Al4Ga2N3As3 (#8) / DFT-LDA / volume 15.7 Å³/atom
RhCa2Si (#38) / rev-vdW-DF2 / N(E) within ~0.2 eV of E_F 0.582 states/eV per atom / mean Fermi speed 3.647 10⁵ m/s
Nb5Pt (Cmmm) / DFT (r2SCAN) / N(E) within ~0.2 eV of E_F 0.766 states/eV per atom / Voigt–Reuss–Hill shear modulus 67.88 GPa / Young's modulus E in the Hill approximation 182.8 GPa / VRH Poisson's ratio 0.347 / longitudinal sound velocity v_l (polycrystalline) 5.255 km/s / transverse elastic wave velocity in the polycrystal 2.544 km/s
ordered ZrSb0.5P0.5 (#194) / DFT (r2SCAN) / cell length a 3.844 angstrom / lattice constant c 13.32 angstrom / D_calc 6.532 g/cc / average distance from each atom to its closest neighbor 2.696 angstrom